DFT results

Sr2Ag2In (C2/c, No. 15), (010) surface plane, slab thickness = 6.1 Å by DFT (r2SCAN) (remark: doubtful) => density of electronic states g(E) within roughly 0.2 eV on either side of the Fermi level 0.578 states/eV per atom
InAl2BP4 (Amm2, No. 38) by DFT (PBEsol) => compression modulus 86 GPa
GaAlO3 (Cm, No. 8), lead atom occupying a gallium lattice site (site 2 of 3), on 1 of 9 sublattice sites by DFT (PBEsol) => ΔE_sub 3.4 eV
CdAlSbS (R3m), (11-20) surface, 10.6 Å film by DFT (r2SCAN) => CBM depth below vacuum 3.8 eV
Cs2CaF4 (I4/mmm, No. 139), (001) surface plane, slab thickness = 14.7 Å by vdW-DF3-opt2 => surface energy 0.2 J m-2
Mg9LaRh3 (P-1, No. 2), neutral magnesium vacancy (next to 1 La, 6 Mg and 3 Rh), 26-atom simulation cell by r2SCAN+SOC => density of electronic states g(E) within roughly 0.4 eV on either side of the Fermi level 0.509 states/eV per atom
molybdenum disilicide (MoSi2) (Pnma, No. 62), (001) surface plane, slab thickness = 16.7 Å by DFT (PBEsol) => density of electronic states g(E) within roughly 0.2 eV on either side of the Fermi level 0.192 states/eV per atom
K2NiPbN6O12 (Fm-3, No. 202), neutral potassium vacancy, 44-atom simulation cell by r2SCAN+rVV10 => total magnetic moment per cell 3 Bohr magnetons, largest local magnetic moment (spin contribution) 1.286 Bohr magnetons
PtAuAgZn (P4mm, No. 99), manganese atom occupying a platinum lattice site, on 1 of 8 sublattice sites by DFT (PBEsol) => ΔE_sub 0.8 eV
RhPt5In2 (Pbam), neutral Pt-on-Rh antisite, 32-atom cell, from the pure elements by WC (remark: doubtful: it includes the strain energy of another functional's geometry) => defect formation enthalpy ΔHf -0.3 eV
Ca2Ag4ZnGa3 (C222, No. 21) by hybrid DFT (HSE06) => density of electronic states g(E) within roughly 0.4 eV on either side of the Fermi level 0.389 states/eV per atom
β-arsenic tritelluride by HSE06+D3 => calculated minimum direct energy gap 0.423 eV, directional harmonic mean hole mass ⟨1/mh*⟩⁻¹ 0.150 m_e [expt.: As2Te3 (monoclinic, C2/m): band gap 1.0 eV (0 K); As2Te3 (monoclinic, P21/c): hole mass 0.5 m_e (density-of-states)]